Calculated properties

the YVO3 (121) surface (#62) was studied in r²SCAN, where its adsorption energy for CO bound to a cationic metal or metalloid centre equals -1.03 eV.

the wolframite-type MnWO4 (010) surface (on: cation, u: Mn 4) was studied in r²SCAN+U with 4 eV on Mn, where its adsorption energy for CO bound to a cationic metal or metalloid centre equals -0.33 eV, its adsorption energy for H2O bound to a cationic metal or metalloid centre equals -0.83 eV and its E_ads(CO) − E_ads(H2O) on a metal or metalloid ion equals 0.50 eV.

Within r²SCAN+U, the (10-1) surface of Ti2VO5 (C2/c) is found to have an adsorption energy for CO bound to a cationic metal or metalloid centre of -1.63 eV.

Within r²SCAN+U, the YMoO3 (121) surface (#62) is found to have an adsorption energy for CO bound to a cationic metal or metalloid centre of -1.17 eV.

the Ba2LaTaO6 (11-1) surface (#12) was studied in r²SCAN, where its adsorption energy for CO bound to a cationic metal or metalloid centre equals -0.40 eV.

the LiMnTiO4 (001) surface (#95) (on: cation) was studied in r²SCAN+U, where its adsorption energy for CO bound to a cationic metal or metalloid centre equals -0.36 eV.

the rutile GeO2 (110) surface (#136) (on: cation) was studied in r²SCAN+U, where its adsorption energy for CO bound to a cationic metal or metalloid centre equals -0.51 eV.

the alpha-MnMoO4 (110) surface (on: cation) was studied in r²SCAN+U, where its adsorption energy for CO bound to a cationic metal or metalloid centre equals -0.27 eV, its adsorption energy for H2O bound to a cationic metal or metalloid centre equals -0.59 eV and its E_ads(CO) − E_ads(H2O) on a metal or metalloid ion equals 0.32 eV.